DFT results

trigonal Pb3Ti2Br4 [P-3m1, No. 164] was studied in r²SCAN, from the optical spectrum, where its plasma frequency ωp of the free electrons equals 4.22 eV.
Within optB86b-vdW, tetragonal NaSrSCl [P4/mmm, No. 123] is found to have a magnetization M of 0.00 Bohr magnetons per atom.
rhombohedral NaRhS2 [R-3m, No. 166] (temperature: 300) was studied in Boltzmann equation in r²SCAN, where its κl,avg (300 K, phonon BTE, r2SCAN) equals 9.82 W m-1 K-1, its κ_lat along the lowest-conductivity axis (T = 300 K, r²SCAN) equals 2.82 W m-1 K-1, its maximum-to-minimum directional phonon thermal conductivity ratio at 300 K from the r²SCAN functional equals 4.7, its mean relative phonon linewidth at 300 K (r2SCAN) equals 1.6 % and its off-diagonal share of the lattice thermal conductivity at 300 K from r2SCAN Boltzmann transport equals 1 %.
trigonal Pt2In3 [P-3m1, No. 164] was studied in DFT-r2SCAN, where its formation energy per atom equals -0.60 eV atom⁻¹.
Within PBEsol with the coupling to phonons, rhombohedral NaLi4 [R-3m, No. 166] is found to have a Sommerfeld coefficient of 7.51 mJ/(mol K²).
orthorhombic TiGeO4 [Cmmm, No. 65] (temperature: 300) was studied in Boltzmann equation in r²SCAN, where its κl,avg (300 K, phonon BTE, r2SCAN) equals 19.53 W m-1 K-1.
Within r²SCAN+rVV10, for the best-conducting or the mean polarisation, orthorhombic Li2PdPt [Pnma, No. 62] (wavelength: 633, thickness: 10) is found to have an energy of the lowest-lying plasmon mode for the most conducting or the mean polarization of 9.00 eV.
Within r²SCAN with independent particles and HSE06's gap, where absorption reaches 1 per μm, rhombohedral Cs2Cd(SeO3)2 [R-3m, No. 166] (remark: by direct transitions alone, 0.44 eV above the indirect gap) is found to have a threshold energy hν for an absorption coefficient of 1 per micron of 5.76 eV.
rhombohedral ordered CsBr0.5Cl2.5 [R-3m, No. 166] was studied in DFT-HSE06, where its formation energy per atom equals -1.10 eV atom⁻¹.
Li2CrO3 [I4/mmm] was studied in r²SCAN+U, where its density equals 3.84 g/cm³, its formation energy ΔEcp relative to the most competing phases equals 211 meV atom⁻¹ and its electronic density of states at the Fermi level N(EF) equals 0.17 per eV per atom.
Within r²SCAN+rVV10, monoclinic TlNiTiTe3 [P2_1/m, No. 11] is found to have a formation energy per atom of -0.54 eV atom⁻¹.
trigonal Mg2Al2Se5 [P-3m1, No. 164] was studied in r²SCAN with independent particles and rev-vdW-DF2's gap, where absorption reaches 1 per μm, where its threshold energy hν for an absorption coefficient of 1 per micron equals 2.09 eV.